Simulation summary

monoclinic hafnia, Sn_Hf-Ta_Hf pair, energetically preferred configuration in each charge state | DD-r2SCAN (remark: not checked against measurements) | trace of the relaxation volume tensor for q = +1, EF at the VBM: -3.8 Å³ | V_rel (q = +1, EF = CBM): -2.5 Å³ | linear strain dependence of the formation energy under in-plane biaxial tension on (001), defect charge +1, Fermi level pinned at the valence band edge: 147 meV/% | dE_f/dε (uniaxial stress ∥ [100], tensile ε > 0, q = +1, EF = E_VBM): 65 meV/%
diamond-cubic Ge (Fd-3m), As on Ge's site next to Bi on Ge's site, in its lowest form at each charge | DFT-r2SCAN | relaxation volume in charge state 0: 17.8 Å³ | biaxial strain coefficient of the formation energy, (001) plane, tensile strain positive, charge state q = 0: -104 meV/% | strain derivative of the defect formation energy for uniaxial stress along [110] (tensile strain positive), charge state 0, minimum over defect orientations: -65 meV/% | dE_f/dε for uniaxial stress ∥ [110] (ε > 0 in tension, q = 0, max. over orientations): -36 meV/%